Calculated properties

OsSb2 in Pnnm, +2% uniaxial strain along [100]
functional: r2SCAN meta-GGA
lowest optical phonon at the zone centre (negative if imaginary): 97.01 cm⁻¹

D019 Ti3Ga, +1.5% biaxial strain in the (0001) plane
functional: r2SCAN meta-GGA
lowest optical phonon at the zone centre (negative if imaginary): 137.6 cm⁻¹

sulvanite Cu3VS4 in P-43m
functional: MACE-MPA-0+D3(BJ) (machine-learned potential)
lowest optical phonon at the zone centre (negative if imaginary): 94.32 cm⁻¹

tetragonal TeSe in P4/mmm, -2.25% uniaxial strain along [110]
functional: PET-OMAD-S (machine-learned potential)
lowest optical phonon at the zone centre (negative if imaginary): 91.08 cm⁻¹